Computed values

According to r2SCAN, monoclinic PbLaFeSnO6 in No. 7 (remark: not the ground state) has a magnetic moment per atom of 0.50 Bohr magnetons per atom.
According to r2SCAN, Cd6STe5 in P3m1 has a median energy of optical transitions of 4.584 eV.
At the PBEsol level, tetragonal Fe5Co4Mn in No. 123 shows a magnetic moment per atom of 2.09 Bohr magnetons per atom.
According to r2SCAN+D3(BJ), alpha-nitrogen (N) (remark: doubtful) has a directional harmonic mean hole mass ⟨1/mh*⟩⁻¹ of 8.187 m_0.
According to HSE06+D3, orthorhombic SnSSe in No. 26 has an energy relative to the Pmn21 ordering of 2.161 meV/atom.
At the r2SCAN+rVV10 level, tetragonal Pb4HgSe2Te3 in No. 107 shows an E_f of -0.43 eV per atom.
At the r2SCAN level, cubic Rb3TaTe4 in No. 217 shows a mean atomic volume of 43.6 Å^3/atom.
According to r2SCAN, In5Ga3As8 in C2/m (on the lattice of In5Ga3Sb8) has an avg. NN distance rNN of 2.675 Å and a mean distance d_avg of the 6 nearest atoms from the As site of 2.995 Å.